Simulation summary

| formula | symmetry | method | average hole effective mass [m0] | conduction-band density of states effective mass [m0] | minimum directional electron effective mass [m0] | electron effective mass in the heaviest direction [m0] | interband spacing to the next-higher band at the electron band edge [eV] | valence-band DOS effective mass [m0] |
|---|---|---|---|---|---|---|---|---|
| Mg2AsN3 | Cmc21 | a calculation of effective masses (r2SCAN on HSE06's structure, without spin-orbit coupling) | 1.43 | 0.30 | 0.27 | 0.33 | 1.75 | 2.97 |
| LiInSeS | No. 25 | a calculation of effective masses (r2SCAN on HSE06's structure, without spin-orbit coupling) | 0.92 | 0.22 | 0.22 | 0.26 | 1.60 | 2.99 |